Computed values

Within PET-OMAD-S (machine-learned potential), Pb₃HgS₃Se [Pmmm, no. 47] is found to have an isotropic shear modulus μ (Hill approximation) of 19.69 GPa, an aggregate Young's modulus Y (VRH) of 52.90 GPa, a ν_VRH of 0.344, a longitudinal wave speed cL in a polycrystal of 3.159 km s⁻¹, a vt (polycrystal) of 1.542 km s⁻¹ and a Debye characteristic temperature from elastic data of 176.4 K.

Co₃V₂ [I4/mmm, no. 139] (under 4 GPa pressure) was studied in DFT (PBEsol), where its V/N equals 10.9 Å^3/atom.

ZnHg₂CdTe₄ [P-4m2, no. 115] (under biaxial strain of +2% in the (110) plane) was studied in HSE06 hybrid DFT, where its V/N equals 34.1 Å^3/atom.

Within DFT (PBEsol), BaSr₂BN₃ [P4/mmm, no. 123] is found to have a heat of formation of -0.93 eV atom⁻¹.

CoLaBaO₄ [I4mm, no. 107] was studied in r2SCAN meta-GGA, where its V/N equals 14.2 Å^3/atom.

CdMgSSe [R3m] (-0.75% biaxial strain in the (0001) plane) was studied in r2SCAN meta-GGA, where its lowest zone-center optical phonon frequency (negative if imaginary) equals 30.11 cm^-1, its one-third of the trace of the high-frequency dielectric tensor equals 4.914 and its directionally averaged long-wavelength refractive index equals 2.217.

Within DFT (PBEsol), RhLaP [I4₁md, no. 109] is found to have a ρλ along the c-axis of 27.37 10⁻¹⁶ Ω m².

β-moly disilicide (+3.6% shear, axes [1-100] and [0001]) was studied in PET-OMAD-S (machine-learned potential), where its total energy per atom referenced to zero strain equals 6.688 meV/atom and its shearing stress (τ) equals 4.529 GPa.